Simulation summary

Task: estimate the DFT (r2SCAN) result for a Sb substitutional on Nb (SbNb) in Nb2AlC MAX phase (substitution level 1/16).
Answer: near-Fermi-level density of states (DOS, window half-width ≈ 0.4 eV) 0.379 states/eV per atom

Q: What does WC give for a K substitutional on Ba (KBa) in cubic BaMoO3 (25% K doping)?
A: The near-Fermi-level density of states (DOS, window half-width ≈ 0.4 eV) is 0.367 states/eV per atom.

Task: estimate the HISS result for monoclinic Y-Ru-Cu compound Y8RuCu2 in C2/m, No. 12.
Answer: near-Fermi-level density of states (DOS, window half-width ≈ 0.4 eV) 0.540 states/eV per atom

Task: estimate the TASK result for a neutral Se vacancy (VSe) (site 4 of 5) in trigonal TaSn2SSe5 in P3m1, No. 156 (36-atom simulation cell).
Answer: near-Fermi-level density of states (DOS, window half-width ≈ 0.4 eV) 0.239 states/eV per atom

Q: What does DFT (LDA) give for orthorhombic Sr2Pt3GaSi4 (strontium platinum gallium silicide) in C222, No. 21?
A: The near-Fermi-level density of states (DOS, window half-width ≈ 0.4 eV) is 0.382 states/eV per atom.

Q: What does DFT-PBEsol give for monoclinic NbVSb4 (niobium vanadium antimonide) in Cm, No. 8?
A: The near-Fermi-level density of states (DOS, window half-width ≈ 0.4 eV) is 0.357 states/eV per atom.

Task: estimate the DFT-PBEsol result for La3Mn4Sn4 in Immm (remark: not the ground state).
Answer: near-Fermi-level density of states (DOS, window half-width ≈ 0.4 eV) 1.020 states/eV per atom, spin polarization around the Fermi energy -45.91 % and maximum site-projected spin moment 3.488 μB

Task: estimate the DFT (r2SCAN) result for FeIr4Al3 in P4/mmm.
Answer: near-Fermi-level density of states (DOS, window half-width ≈ 0.4 eV) 0.476 states/eV per atom, spin polarization around the Fermi energy -42.05 % and maximum site-projected spin moment 3.446 μB

Task: estimate the AM05 result for a neutral Si vacancy (VSi) (site 2 of 9) in rhombohedral WCo4NiSi9 (tungsten cobalt nickel silicide) in R3m, No. 160 (45-atom simulation cell).
Answer: near-Fermi-level density of states (DOS, window half-width ≈ 0.4 eV) 0.357 states/eV per atom

Task: estimate the DFT (r2SCAN) result for tetragonal Co-Ni-Cu compound CoNiCu5 in I4mm, No. 107.
Answer: near-Fermi-level density of states (DOS, window half-width ≈ 0.4 eV) 0.528 states/eV per atom, spin polarization around the Fermi energy -44.39 % and maximum site-projected spin moment 1.969 μB

Task: estimate the DFT-PBEsol result for a neutral Ta vacancy in Ta3Pd in Pm-3n (32-atom cell).
Answer: near-Fermi-level density of states (DOS, window half-width ≈ 0.4 eV) 0.861 states/eV per atom

Task: estimate the rVV10 result for a neutral Te antisite on the Se site (TeSe) (site 2 of 3) in triclinic ordered HfS0.75Se0.75Te0.5 in P1, No. 1 (24-atom simulation cell) (remark: doubtful: it relaxed to a cell whose proportions differ from the given one's by over 8%).
Answer: near-Fermi-level density of states (DOS, window half-width ≈ 0.4 eV) 0.223 states/eV per atom

Task: estimate the r²SCAN+D3(BJ)-ATM result for tetragonal Sr2YCu3O6 (strontium yttrium copper oxide) in P4/mmm, No. 123.
Answer: near-Fermi-level density of states (DOS, window half-width ≈ 0.4 eV) 0.175 states/eV per atom

Q: What does r²SCAN+rVV10 give for a neutral N interstitial (N_i) in tetragonal Ni6In2N (nickel indium nitride) in P4/mmm, No. 123 (36-atom simulation cell)?
A: The near-Fermi-level density of states (DOS, window half-width ≈ 0.4 eV) is 0.681 states/eV per atom.

Task: estimate the DFT (r2SCAN) result for orthorhombic Ca-Rh-Pd-Sn compound Ca2RhPdSn4 in Amm2, No. 38.
Answer: near-Fermi-level density of states (DOS, window half-width ≈ 0.4 eV) 0.360 states/eV per atom

Task: estimate the DFT-PBEsol result for a neutral O interstitial in ZnNbF6 in P312 (24-atom cell).
Answer: near-Fermi-level density of states (DOS, window half-width ≈ 0.4 eV) 0.585 states/eV per atom

Q: What does DFT (r2SCAN) give for a neutral W-on-V antisite in VW3 in Fm-3m (32-atom cell)?
A: The near-Fermi-level density of states (DOS, window half-width ≈ 0.4 eV) is 0.409 states/eV per atom.

Q: What does OFR2 give for Pd substituting for Co in Co2AlSi2 in P-3m1 (1 in 12)?
A: The near-Fermi-level density of states (DOS, window half-width ≈ 0.4 eV) is 0.289 states/eV per atom.

Task: estimate the r²SCAN+SOC result for a neutral N vacancy (next to 3 Cr and 3 W) in W2MoCrN4 in P-6m2 (32-atom cell).
Answer: near-Fermi-level density of states (DOS, window half-width ≈ 0.4 eV) 0.434 states/eV per atom

Q: What does DFT-PBEsol give for LaScAl2 in Fm-3m?
A: The near-Fermi-level density of states (DOS, window half-width ≈ 0.4 eV) is 0.510 states/eV per atom.

Q: What does DFT-PBEsol give for a neutral Pd vacancy (VPd) in monoclinic Sc3Pd2Ge4 (scandium palladium germanide) in C2/m, No. 12 (27-atom simulation cell)?
A: The near-Fermi-level density of states (DOS, window half-width ≈ 0.4 eV) is 0.457 states/eV per atom.

Q: What does hybrid DFT (HSE06) give for rhombohedral V3N2 (vanadium nitride) in R-3c, No. 167?
A: The near-Fermi-level density of states (DOS, window half-width ≈ 0.4 eV) is 0.469 states/eV per atom.

Q: What does WC give for AuInSn in Cm?
A: The near-Fermi-level density of states (DOS, window half-width ≈ 0.4 eV) is 0.387 states/eV per atom.

Task: estimate the DFT (r2SCAN) result for Si substituting for In in Ti3InN in C2/m (1 in 6).
Answer: near-Fermi-level density of states (DOS, window half-width ≈ 0.4 eV) 0.584 states/eV per atom